Computed values

Formula, Space group, System, Method, Remark, Result
AlB2, P6/mmm, -, HSE06, -, DOS near E_F (about ±0.4 eV) 0.110 states/eV per atom
tetragonal Au3Cu2Ge, P4/mmm, "As at the Ge position (As(Ge)), 1 out of 4", AM05, doubtful, DOS near E_F (about ±0.4 eV) 0.341 states/eV per atom
monoclinic Mg3Zn8Ga, Cm, -, PBEsol, -, DOS near E_F (about ±0.4 eV) 0.284 states/eV per atom
Heusler-type Mn3Si, -, "Lu at the Mn position (Lu(Mn)) (next to 8 Mn), 1 out of 24", vdW-DF2, doubtful, DOS near E_F (about ±0.4 eV) 1.022 states/eV per atom; spin polarisation in the vicinity of the Fermi level 63.01 %; total magnetization of the cell 4.559 μ_B; maximum site-projected spin moment 2.214 μ_B
orthorhombic PdAl3, Pnma, "Ge at the Al position (Ge(Al)) (9-fold site), 1 out of 24", HSE06, -, DOS near E_F (about ±0.4 eV) 0.220 states/eV per atom
monoclinic La6As2P3S, C2/m, "neutral As antisite on the P site (As(P)) (site 2 of 2), 36-atom host supercell", r2SCAN+D4, -, DOS near E_F (about ±0.4 eV) 0.217 states/eV per atom
trigonal Sc3Pt3CuGe2, P31m, -, vdW-DF3-opt1, -, DOS near E_F (about ±0.4 eV) 0.536 states/eV per atom
CaZn, R-3m, -, HSE06, -, DOS near E_F (about ±0.4 eV) 0.605 states/eV per atom
trigonal HfPt3Se6Te2, P3m1, -, BEEF-vdW, -, DOS near E_F (about ±0.4 eV) 0.294 states/eV per atom
ZrTiTa2Sn2Te12, P1, -, MVS, -, DOS near E_F (about ±0.4 eV) 0.359 states/eV per atom
orthorhombic Y5Ir2Ga, Fmmm, "Ta at the Y position (Ta(Y)) (3-fold site), 1 out of 20", r2SCAN+SOC, -, DOS near E_F (about ±0.4 eV) 0.849 states/eV per atom
monoclinic Hf3TaS2Se6, P2/m, -, HSE06+D3(BJ), -, DOS near E_F (about ±0.4 eV) 0.219 states/eV per atom
Hf2AlN MAX phase, P63/mmc, -, OFR2, -, DOS near E_F (about ±0.4 eV) 0.340 states/eV per atom
hexagonal CaCo6As4, P-6m2, "Fe at the Co position (Fe(Co)) (11-fold site), 1 out of 18", HSE12s, -, DOS near E_F (about ±0.4 eV) 0.170 states/eV per atom; spin polarisation in the vicinity of the Fermi level 72.18 %; total magnetization of the cell 35 μ_B; maximum site-projected spin moment 3.322 μ_B
rhombohedral Y3Rh2, R-3, "neutral N interstitial (N(i)), 30-atom host supercell", PBEsol, -, DOS near E_F (about ±0.4 eV) 0.618 states/eV per atom
tetragonal Nb4VRu, P4/mmm, -, PBEsol, -, DOS near E_F (about ±0.4 eV) 0.909 states/eV per atom
monoclinic CsKHf2Te4, Pm, -, TPSS, -, DOS near E_F (about ±0.4 eV) 0.487 states/eV per atom
tetragonal Pd7InBi2Te2, I4/mmm, "neutral In antisite on the Te site (In(Te)), 24-atom host supercell", AM05, -, DOS near E_F (about ±0.4 eV) 0.401 states/eV per atom
GaAl3N3Sb, -, "neutral Sb vacancy in a sheet, 32-atom cell", PBEsol, doubtful, DOS near E_F (about ±0.4 eV) 0.155 states/eV per atom
tetragonal Ba2Pt3ZnSi4, P-4m2, "neutral Zn antisite on the Pt site (Zn(Pt)) (5-fold site), 30-atom host supercell", r2SCAN+D3(BJ)-ATM, -, DOS near E_F (about ±0.4 eV) 0.416 states/eV per atom
tetragonal Au4Cu, I4/mmm, "neutral Au antisite on the Cu site (Au(Cu)), 25-atom host supercell", HSE12, doubtful, DOS near E_F (about ±0.4 eV) 0.199 states/eV per atom
rhombohedral Ta4V3C7, R-3m, -, HSE06, -, DOS near E_F (about ±0.4 eV) 0.340 states/eV per atom
La4BiAs2Te, P2/m, -, HSE06, -, DOS near E_F (about ±0.4 eV) 0.275 states/eV per atom
LaNiO3, R-3c, -, WC, -, DOS near E_F (about ±0.4 eV) 0.409 states/eV per atom; spin polarisation in the vicinity of the Fermi level -20.65 %; maximum site-projected spin moment 0.345 μ_B